Computed values

With r2SCAN ΔSCF on r2SCAN+rVV10 geometries, we obtain for a Sn atom (in C4H13N2OSn; bonded to O and 2 N, and to 3 O of the surface) of the adsorbed product of the step O-Sn(NMe2)3* + H2O → O-Sn(NMe2)2(OH)* + HNMe2 (earlier: Sn(NMe2)4 binds at O-H and loses NMe2 as HNMe2) on a-InGaZnO4 (6.9 OH/nm²) (adsorbate coverage of 0.86 per nm²) (remark: its lab check passed, but had no case like this; one small patch, and a learned potential made the glass; the surface is metastable, as it has a lower form; its calibration, in a metal, may not carry over; the product may have lower forms) a core-level Sn 3d5/2 binding energy (from the vacuum level of the adsorbate-free surface, calibrated to one measured line) of 490.78 eV.
Calculations on a Sn atom (bonded to 4 N, and to O of the surface) of intact adsorbed Sn(NMe2)4 on dried amorphous SiO2 surface with strained, exposed Si and a free OH density of 1.4 nm⁻² (adsorbate coverage of 0.69 per nm²) with r2SCAN ΔSCF on r2SCAN+rVV10 geometries (remark: its lab check passed, but had no case like this; one small patch, and a learned potential made the glass; the surface is metastable, as it has a lower form; its calibration, in a metal, may not carry over) yield a core-level Sn 3d5/2 binding energy (from the vacuum level of the adsorbate-free surface, calibrated to one measured line) of 492.85 eV.
With HSE06 ΔSCF on r2SCAN+rVV10 geometries, we obtain for a Sn atom (in C6H18N3Sn; bonded to 3 N, and to Ge of the surface) of reacted Sn(NMe2)4 (split into C6H18N3Sn (on Ge and Si) and C2H6N (on Si)) on Si0.5Ge0.5(100)-p(2×2) (clean, asymmetric-dimer model) (adsorbate coverage of 0.82 per nm²) (remark: its lab check passed, but had no case like this; one random arrangement of the alloy; its calibration, in a metal, may not carry over; other products may be lower) a core-level Sn 3d5/2 binding energy (from the vacuum level of the adsorbate-free surface, calibrated to one measured line) of 491.40 eV.
Calculations on a Sn atom (in C2H8NOSn; bonded to O and N, and to 3 O of the surface) of the adsorbed product of the step (O)2Sn(NMe2)2* + H2O → (O)2Sn(NMe2)(OH)* + HNMe2 (earlier: Sn(NMe2)4 binds at O-H and loses NMe2 as HNMe2, then the grafted group loses NMe2 as HNMe2 to another O-H) on hydroxylated rutile SnO2(110) with surface densities of 4.7 terminal and 4.7 bridging OH per nm² (adsorbate coverage of 0.78 per nm²) with PBEsol ΔSCF on r2SCAN+rVV10 geometries (remark: its lab check passed, but had no case like this; one NMe2 had taken a further hydrogen beforehand, which the equation doesn't show; its calibration, in a metal, may not carry over; the product may have lower forms) yield a core-level Sn 3d5/2 binding energy (from the vacuum level of the adsorbate-free surface, calibrated to one measured line) of 492.18 eV.